Calculated properties

Within transition-state theory on ωB97M-V//r²SCAN+rVV10 with a CCSD(T) cluster correction, the etch step (*O)2SiF2 + HF(g) + HF(g) → (*O)SiF3 + *OH + HF(g) (HF breaking the Si-O back bond, with a second HF as the proton's relay; once the site has reacted with 1 HF) on amorphous SiO2 with 4.1 OH per nm² (at a site where one Si atom starts bonded to F at 1.57, F at 1.58, O at 1.59, O at 1.61 Å, 1.45 nm² cell) (remark: r2SCAN+rVV10 missed its lab check on barriers; one patch of a glass that a learned potential made; one site of one small amorphous model; the surface is metastable, as it has a lower form) is found to have a base-10 logarithm of the forward rate constant in s⁻¹ at 25 °C, with the adsorbed state as the initial state of -12.2, a base-10 logarithm of the forward rate constant in s⁻¹ at 250 °C, with the adsorbed state as the initial state of -2.2 and a base-10 logarithm of the forward rate constant in s⁻¹ at 600 °C, with the adsorbed state as the initial state of 3.0.
Within transition-state theory on ωB97M-V//r²SCAN+rVV10 with a CCSD(T) cluster correction, the reaction F* + H* → HF(g) (recombinative desorption) at the two atoms of one dimer (Ge-F and Ge-H) on otherwise H-terminated Si(001)-(2×1) (periodic surface cell, 2.36 nm²) (remark: r2SCAN+rVV10 missed its lab check on barriers) is found to have a log10 of the rate constant in s⁻¹ at 400 °C of -1.6, a log10 of the rate constant in s⁻¹ at 600 °C of 1.8, a log10 of the rate constant in s⁻¹ at 800 °C of 4.0 and a log10 of the rate constant in s⁻¹ at 1000 °C of 5.4.
Within transition-state theory on HSE06-D3(BJ)//r²SCAN+rVV10, the reaction Si-H* + SiH2I2 → Si-SiH2I* + HI (ligand exchange on a hydrogen-ended surface) on Si(100)-(2×1), with one H on each dimer atom (1.18 nm² cell) (remark: not checked against measurements) is found to have a base-10 logarithm of the rate constant (s⁻¹) at 300 °C, with the adsorbed state as the initial state of 0.7 and a base-10 logarithm of the rate constant (s⁻¹) at 400 °C, with the adsorbed state as the initial state of 2.5.